Computed values

crystal  symmetry  method  states at the Fermi level per eV per atom of its element (Ni 3d)  states at the Fermi level per eV per atom of its element (Pt 5d)  states at the Fermi level per eV per atom of its element (Al 3p)
NiPt5Al2  Pbam  r²SCAN  0.84  0.39  0.10